Simulation summary

Q: What does r2SCAN give for triclinic Al₇P₄SbAs₂ [P1]?
A: The bulk modulus is 80 GPa.

Task: estimate the MACE-MPA-0 (machine-learned potential) result for the neutral V_As defect in zircon-type ScAsO₄ [I4₁/amd] (36-atom simulation cell, with respect to the elemental phases).
Answer: formation energy 7.50 eV

Q: What does r²SCAN+D3(BJ) give for the neutral Se_Pt defect (site 2 of 2) in trigonal Pt₃TiSe₈ [P3̄m1] (cell size N_atoms = 36)?
A: The density of states within about 0.4 eV of the Fermi level is 0.236 states/eV per atom.

Task: estimate the PBEsol result for the perovskite RuYO₃ (001) surface (10.2 Å thin film).
Answer: surface energy 1.64 J/m²

Q: What does HSE06 give for tetragonal NiCoY₂B₂N₂ [P4̄m2]?
A: The density of states within about 0.4 eV of the Fermi level is 0.265 states/eV per atom.

Task: estimate the LDA result for a (110) film of Ag₂RhSr₄ (with a thickness of about 13 Å, orientation given in the ordered crystal's own axes).
Answer: work function 1.86 eV

Q: What does r2SCAN give for the neutral As_P defect in rhombohedral La₈As₃P₃N [R3̄m] (30-atom simulation cell, with respect to the elemental phases)?
A: The formation energy is 0.05 eV.

Q: What does LDA give for the rhombohedral Cu₃Ir (112̄0) surface [R3̄m] (7.8 Å thin film) (remark: doubtful)?
A: The density of states within about 0.2 eV of the Fermi level is 0.620 states/eV per atom.